Computed values

compound, space group, system, functional, remark, result
SrFeO2Cl, #12, "neutral O vacancy defect (Vac_O) (3-fold site), periodic cell with 30 atoms", DFT (PBEsol), "not the ground state; doubtful: the moment doesn't fit the electron count, so bands are partly filled on this k-mesh", electronic DOS in a window of about ±0.4 eV centered on the Fermi energy 0.361 states/eV per atom; spin polarization near the Fermi level -50.35 %; total magnetic moment per cell 24.11 Bohr magnetons; largest local spin magnetic moment μ_spin 3.593 Bohr magnetons
AgCuZn2, #119, "neutral Cu-on-Ag antisite (Cu_Ag), periodic cell with 36 atoms", DFT (PBEsol), -, electronic DOS in a window of about ±0.4 eV centered on the Fermi energy 0.229 states/eV per atom
NbSi7C8, #115, "In dopant on a Si site (In_Si) (site 3 of 3), 1 in every 14 substituted", hybrid DFT (HSE06), -, electronic DOS in a window of about ±0.4 eV centered on the Fermi energy 0.157 states/eV per atom
Mo4Ni3, #65, -, DFT (r2SCAN), "doubtful: the cells may be in different spin or electronic states, so their differences needn't come from the stated change", electronic DOS in a window of about ±0.4 eV centered on the Fermi energy 1.090 states/eV per atom